Computed values

r²SCAN on HSE06 geometries predicts that a W_Hf center in ferroelectric orthorhombic hafnium dioxide (charge -1, spin 3/2, about C1 symmetry, nucleus: O with 2 Hf at 2.01 to 2.11 Å and 1 W at 2.07 Å, 2.07 Å from the atom with the most spin) (remark: the electron may be partly the host's own) has a net unpaired spin inside the atomic Voronoi polyhedron of 0.113 electrons.

PBEsol on HSE06 geometries gives B incorporated on the C sublattice neighboring vanadium incorporated on the Si sublattice in 4H-silicon carbide (4H polytype, charge -1, spin 1/2, on the quasi-cubic site of C and the quasi-cubic site of Si, about Cs symmetry, nucleus: V with 3 C at 1.97 to 1.98 Å and 1 B at 2.00 Å, part of the defect and with the most spin) (remark: a mean over unlike nuclei or directions; sensitive to the k-mesh) a net unpaired spin inside the atomic Voronoi polyhedron of 0.850 electrons.